Simulation summary

According to BEEF-vdW, Hf$_{2}$AlC MAX phase (compare: mixture) has a formation energy in BEEF-vdW of -0.668 eV per atom, a spread of the formation energy over BEEF-vdW's ensemble of 0.125 eV per atom, a spread of the energy above the mixture of its competing phases of 30 meV per atom and a share of the ensemble in which it lies below the mixture of its competing phases of 29 %.